With MACE-MPA-0 (machine-learned potential), we obtain for the (110) face of O8 Pb2 Ti3 [C2/m] (slab thickness = 5.3 Å) a surface energy per unit area of 0.51 J/m^2.
Calculations on the neutral point defect Vac_O (site 5 of 8) in Li1 O8 V3 [P21/m] (48-atom simulation cell) with r2SCAN meta-GGA yield a total magnetization of the cell of 2 Bohr magnetons and a maximum local spin moment of 0.366 Bohr magnetons.
Experimentally, undoped ZnS0.5Te0.5 (alloy) has a band gap of 2.36 eV. Calculations on the neutral point defect V_S (site 1 of 3) in ordered ZnS0.5Te0.5 [Cm] (36-atom simulation cell) with r2SCAN meta-GGA yield a calculated largest eigenvalue gap in the neighborhood of the Fermi level of 0.559 eV and a calculated energy gap between occupied and unoccupied states of 0.559 eV.
Calculations on O10 P2 Ta1 V1 [P4mm] with optB88-vdW (remark: doubtful: the cell and its end members may not have kept one structure) yield a ΔH_mix relative to TaPO5 (P4/nmm) and VPO5 (P4/nmm) of 15.09 meV atom⁻¹.
Calculations on a sheet of W3Mo2S10 [Cm] (2 layers) with N12 yield a calculated Eg^dir of 1.649 eV.
With DFT-LDA, we obtain for the point defect Ru_Si in beta-Y2Si2O7 (x_Ru = 16.7%) (remark: doubtful) a calculated largest eigenvalue gap in the neighborhood of the Fermi level of 2.168 eV.
With HSE06 hybrid DFT, we obtain for Ga2 S1 Se1 Te1 [Cc] a calculated Eg of 2.80 eV.
Calculations on Nb1 O10 V3 [P1] with r2SCAN meta-GGA yield a mean atomic volume of 10.7 Å³ per atom.
Calculations on S substituting for N (5-fold site) in BaCaCoN2 [C2/m] (8.33% S) with HSE03 yield a total magnetization of the cell of 11 Bohr magnetons and a maximum local spin moment of 1.795 Bohr magnetons.
Calculations on delafossite PdCoO2 [R-3m] with WC yield a mean density of states in a window of roughly ±0.4 eV centred on EF of 0.308 states/eV per atom.
With DFT (PBEsol), we obtain for the (010) face of Co2 Ni3 Pd2 [Imm2] (slab thickness = 8.8 Å) a mean density of states in a window of roughly ±0.2 eV centred on EF of 1.316 states/eV per atom, a spin polarisation of the electronic states near the Fermi level of -75.29 % and a maximum local spin moment of 2.014 Bohr magnetons.
With mBEEF, we obtain for the point defect Sn_Zn in Au2 Mg4 Zn1 [R-3m] (1 out of 7) a mean density of states in a window of roughly ±0.4 eV centred on EF of 0.296 states/eV per atom.